Computed values

Crystal	Space group	Case	Functional	Remark	Result
TiMoC	I$\bar{4}$m2	-	SevenNet-0 (machine-learned potential)	-	cell volume per atom 12.8 Å^3/atom
beta-FeB(0 0 1) surface	Pnma	4.0 Å thin film	PBEsol	-	magnetic moment per atom 0.99 μB/atom
gamma-TiCu	P4/nmm	(100) surface, 4.6 Å film	PBEsol	-	work function Φ 3.75 eV
1T-HfSe$_2$	-	-	PET-OMat-S+D3(BJ) (machine-learned potential)	-	modulus of rigidity (Hill average) 28.85 GPa; Young's modulus E in the Hill approximation 69.67 GPa; elastic stiffness coefficient c$_{11}$ 123.1 GPa; elastic stiffness coefficient c$_{12}$ 27.23 GPa; elastic stiffness coefficient c$_{13}$ 11.38 GPa; elastic stiffness coefficient c$_{33}$ 49.79 GPa
TiP-type ZrAs	-	neutral Zr monovacancy (V$_{Zr}$), 32-atom supercell, As-rich conditions	r²SCAN	-	defect formation energy 0.30 eV
ordered Cd$_{0.5}$Zn$_{0.5}$Se$_{0.5}$Te$_{0.5}$	R3m	-	r²SCAN	-	heat of formation -0.60 eV per atom
VWN2	Imm2	-	LAK	-	calculated band gap 0.00 eV
Fe3Co2Ni	Cmmm	(100) surface, 3.8 Å film	PBE	-	DOS within ~0.2 eV of E$_F$ 0.880 states/eV per atom; near-E$_F$ spin polarization -64.81 %; largest atomic spin magnetic moment 3.001 μB
CrFeSeTe	P3m1	-	MACE-MPA-0 (machine-learned potential)	-	lowest zone-center optical phonon frequency (negative if imaginary) 94.50 cm⁻¹
6R-PbI$_2$	R$\bar{3}$m	2D form, 1 ML	r2SCAN+rVV10	-	harmonic mean of the directional hole effective masses 1.117 m_e
CoNi$_2$Si$_6$(1 0 0) surface	I4/mmm	7.6 Å thin film	r²SCAN	doubtful: it includes the strain energy of another functional's geometry	surface energy per unit area 1.60 J/m^2
WP	-	(100)-oriented film, ≈9-Å-thick layer	r²SCAN	-	DOS within ~0.2 eV of E$_F$ 0.519 states/eV per atom
Fe$_3$Ga	-	(111)-oriented film, ≈8-Å-thick layer	RPBE	-	magnetic moment per atom 1.81 μB/atom
ScCoSi	Fmmm	-	PBE	-	DOS within ~0.4 eV of E$_F$ 0.798 states/eV per atom
ordered SrHf$_{0.5}$Ti$_{0.5}$O$_3$(1 0 0) surface	I4/m	5.6 Å thin film	PBE	doubtful: it includes the strain energy of another functional's geometry	surface energy per unit area 1.02 J/m^2
ordered TiSe$_{0.5}$S$_{0.5}$(1 0 0) surface	Imm2	9.9 Å thin film	PBEsol	-	work function Φ 3.71 eV